Simulation summary

Na3Li3Cl4I2 in P2/m, +3% biaxial strain in the (100) plane, other dimensions held by PBEsol → average nearest-neighbor distance 2.742 angstrom, shortest bond length from Cl to its first coordination sphere 2.601 angstrom, longest Cl bond length in the first coordination shell 2.895 angstrom
L10 NiZn in P4/mmm, +1% biaxial strain in the (001) plane by PBE → lowest Γ-point phonon frequency excluding acoustic modes (imaginary reported as negative) 208.9 1/cm
Cl₆CoCr, sheet, uniaxial Δa/a0 = +4% at fixed transverse dimensions, with a the shortest lattice vector by PBEsol → net magnetization 0.38 μ_B/atom
CN₂Nb₂W in No. 187 by SCAN (remark: doubtful: it includes the strain energy of another functional's geometry) → formation energy per atom -0.71 eV atom⁻¹
delafossite AgCrO₂ in No. 166 by PBEsol → net magnetization 0.75 μ_B/atom
GeSi₄ in No. 160, shear strain of +2.25% between the [112̄0] and [11̄00] directions by PET-OMat-S (machine-learned potential) → ΔE vs. the undeformed cell 2.123 meV atom⁻¹, shear component of the stress tensor 1.412 GPa
MgO₂Zn in No. 31, under uniaxial strain of +1% in the [010] direction by PET-OMat-S (machine-learned potential) → mean atomic volume 12.9 Å³/atom
As₅In₆P in No. 156, +2.4% (0001) biaxial strain by r2SCAN → lowest Γ-point phonon frequency excluding acoustic modes (imaginary reported as negative) 29.70 1/cm